DFT results

DFT (LDA) predicts that TaTi2SiC4 (P3m1) (-4.5% biaxial strain in the (10-10) plane) has a computed band gap of 0.00 eV.
hybrid DFT (HSE06) gives Fe$_3$SnTe$_2$ (P6$_3$/mmc) a magnetic moment of 1.43 μB/atom.